Calculated properties

polar orthorhombic hafnia (space group Pca2$_{1}$), aluminum replacing hafnium (Al$_{Hf}$), charge 0, spin 1/2, about C1 symmetry, nucleus: Hf with 7 O at 2.04 to 2.27 Å, 3.69 Å from the atom with the most spin / DD-PBE0 on HSE06 geometries (remark: a lower, rearranged state exists; the electron may be partly the host's own; the isotropic part lacks core polarization) / isotropic ¹⁷⁷Hf hyperfine coupling a -4.13 MHz / axial ¹⁷⁷Hf hyperfine coupling b (A∥ = a + 2b) 0.12 MHz
HZO (space group Pc), vacancy on the oxygen sublattice (V$_{O}$), polar orthorhombic phase, Hf and Zr in alternate (001) planes, charge +1, spin 1/2, on the O site with 1 Hf and 2 Zr at a mean 2.11 Å, about C1 symmetry, nucleus: Hf with 6 O at 2.03 to 2.18 Å, 3.92 Å from the atom with the most spin / PBEsol on HSE06 geometries (remark: the isotropic part lacks core polarization) / isotropic ¹⁷⁷Hf hyperfine coupling a 94.3 MHz / axial ¹⁷⁷Hf hyperfine coupling b (A∥ = a + 2b) 7.69 MHz
hafnium silicate (space group I4$_{1}$/amd), vacancy on the hafnium sublattice (V$_{Hf}$), charge -3, spin 1/2, about Cs symmetry, nucleus: Hf with 8 O at 2.08 to 2.30 Å, 4.23 Å from the atom with the most spin / DD-PBE0 on HSE06 geometries (remark: this charge is never the stable one; the isotropic part lacks core polarization) / isotropic ¹⁷⁷Hf hyperfine coupling a -1.31 MHz / axial ¹⁷⁷Hf hyperfine coupling b (A∥ = a + 2b) 0.13 MHz